Q: What does HSE give for La4Ni3PtBi4 (No. 215) (remark: doubtful: it includes the strain energy of another functional's geometry)?
A: The excess enthalpy over a mechanical mixture of F-43m LaNiBi and F-43m LaPtBi is 8.883 meV per atom.